First-principles data

With GGA-PBEsol, we obtain for orthorhombic CdYCsSe3 (Cmcm, no. 63) (element: Cs) a lowest PBEsol frequency among zone-center optical phonons and cell-doubling modes of 18 cm^-1.
With r2SCAN, averaged at 300 K, we obtain for RbLiCdO2 (C2/m) an avg. mh* of 2.53 m_0.
With r2SCAN meta-GGA, we obtain for rhombohedral K2SnB2O6 (R-3m, no. 166) a heat of formation of -2.30 eV/atom.
Calculations on monoclinic KI2O5F (Pc, no. 7) with r2SCAN+rVV10, harmonic yield a lowest zone-centre optical mode frequency calculated with r2SCAN (negative if imaginary) of 44 cm^-1, a frequency of the top phonon branch at Γ at the r2SCAN level, ignoring LO-TO splitting of 858 cm^-1, a r2SCAN frequency of the softest cell-doubling mode (imaginary shown as negative) of 22 cm^-1, a largest imaginary phonon frequency (r2SCAN, given as negative, 0 if none) of 0 cm^-1, a phonon cutoff frequency from r2SCAN of 876 cm^-1 and a r²SCAN mean phonon frequency of 301 cm^-1.
With r2SCAN+D4, we obtain for rhombohedral hafnium diselenide (HfSe2) (R-3m, no. 166) a magnetic moment per atom of 0.00 μB per atom.
Calculations on LiTaNbS4 (P2/m) (wavelength: 633, thickness: 10) with r2SCAN, from the optical spectrum yield a plasma frequency of the conduction electrons of 4.24 eV.
Calculations on tetragonal zinc thiogallate (ZnGa2S4) (I-42m, no. 121) with r2SCAN meta-GGA yield a heat of formation of -0.88 eV/atom.
Calculations on Tl5Se2I (I4/mcm) with GGA-PBE yield an electron band mass of 0.27 m_0.
Calculations on hexagonal Pt2Li3BC (P-6m2, no. 187) with r2SCAN+rVV10 yield a magnetic moment per atom of 0.00 μB per atom.
With phonons alone in r2SCAN, at 300 K, we obtain for Heusler InCu2Lu (Fm-3m, no. 225) an electron mean free path λ at 300 K (r2SCAN) of 10.7 nm.
With r2SCAN meta-GGA, we obtain for tetragonal Zn4HgCl6 (P-4m2, no. 115) a heat of formation of -1.05 eV/atom.
Calculations on monoclinic Be2MgCl6 (C2/m, no. 12) with HSE06 hybrid DFT yield a calculated Eg^dir of 7.26 eV.
With r2SCAN meta-GGA, we obtain for LiTlIn (P4mm) a hyperbolic window width ΔE of 0.00 eV, a chroma √(a*² + b*²) of 2, a L* of 93, a CIELAB a* of -1, a colour coordinate b* of 2 and a smallest principal plasma frequency ħω_p of 6.35 eV.
With r2SCAN+rVV10, we obtain for CaC2-type barium peroxide a mass per unit volume of 5.74 g/cm³, a signed distance to the hull of all other phases (positive above) of -218 meV per atom and an E_coh per atom of 4.81 eV/atom. In experiments on it, the density is 5.43 g/cm³ (tetragonal).
With r2SCAN+rVV10, we obtain for orthorhombic AlMgRbF6 (Imma, no. 74) (remark: without LO-TO splitting) a highest-frequency Γ mode without LO–TO splitting of 658 cm^-1.
With r2SCAN+rVV10, we obtain for tetragonal SnAl2CdSb4 (I-42m, no. 121) a mass per unit volume of 5.07 g/cm³, a signed distance to the hull of all other phases (positive above) of 9 meV per atom and an E_coh per atom of 3.07 eV/atom.